Calculated properties

| formula | symmetry | system | theory | surface energy [J/m²] |
|---|---|---|---|---|
| Tb3Ni4Si4 | Immm, #71 | (101) surface plane, no spin | r2SCAN | 1.71 |
| NiCuAl | P4mm, #99 | (102) surface plane, no spin | r2SCAN | 1.88 |
| Cu2Te3 | C2/m, #12 | (111) surface plane | r²SCAN+rVV10 | 0.38 |
| Mg3HgTe4 | R3m | (11-23) surface | r²SCAN+rVV10 | 0.49 |